Calculated properties

Within MACE-MPA-0 (machine-learned potential), the neutral Ta vacancy (V_Ta) (next to 4 Ru and 10 Ta) in Ta2Ru [Cmcm] (36-atom host supercell, Ru-rich regime) is found to have a formation energy of 2.37 eV.
The neutral Au vacancy (V_Au) in PdAuBi6 [R-3] (32 atoms per supercell, pure elements as reference) was studied in PET-OMAD-S (machine-learned potential), where its formation energy equals 0.60 eV.
Within hybrid DFT (HSE06), a neutral As interstitial in Sr2PdNi3As4 [P-4m2] (30-atom cell, from the pure elements) (remark: doubtful: it includes the strain energy of another functional's geometry) is found to have a formation energy of 1.62 eV.
The neutral Sn vacancy (V_Sn) (site 1 of 3) in ordered Sn0.3Ge0.1Si0.6 [Cm] (30 atoms per supercell, pure elements as reference) was studied in hybrid DFT (HSE06) (remark: doubtful: it includes the strain energy of another functional's geometry), where its formation energy equals 3.45 eV.
A neutral interstitial Li atom (Li_i) in Ge2Si [P2_1] (24-atom host supercell, Si-rich regime) was studied in mBEEF (remark: doubtful: it includes the strain energy of another functional's geometry), where its formation energy equals 0.50 eV.
A neutral interstitial O atom (O_i) in Mg3Y3Rh2Zn [P31m] (27 atoms per supercell, pure elements as reference) was studied in AM05 (remark: doubtful: it includes the strain energy of another functional's geometry), where its formation energy equals -4.39 eV.
Within hybrid DFT (HSE06), a neutral Ag-on-In antisite (5-fold site) in Ba2AgIn3Sn4 [P-4m2] (30-atom cell, from the pure elements) (remark: doubtful: it includes the strain energy of another functional's geometry) is found to have a formation energy of -0.38 eV.
A neutral interstitial B atom (B_i) in Ca3Zn [Cmcm] (24-atom host supercell, Ca-rich regime) was studied in AM05 (remark: doubtful: it includes the strain energy of another functional's geometry), where its formation energy equals 1.11 eV.
Within r2SCAN+D3(BJ), a neutral S vacancy in RbNaZnS2 [C2/c] (30-atom cell, from the pure elements) is found to have a formation energy of 4.06 eV.
Within DFT (LDA), the neutral Sb vacancy (V_Sb) (site 4 of 4) in Ga5AlAs2Sb4 [Cm] (36 atoms per supercell, pure elements as reference) (remark: doubtful: it includes the strain energy of another functional's geometry) is found to have a formation energy of 2.71 eV.
Within r2SCAN+SOC, the neutral Si vacancy (V_Si) (4-fold site) in Ca2Cu4GaSi3 [P-4m2] (30 atoms per supercell, pure elements as reference) (remark: doubtful: it includes the strain energy of another functional's geometry) is found to have a formation energy of 1.54 eV.
Within PET-OMat-S (machine-learned potential), the neutral B vacancy (V_B) (site 5 of 6) in B6As5Sb [Pm] (48 atoms per supercell, pure elements as reference) is found to have a formation energy of 1.45 eV.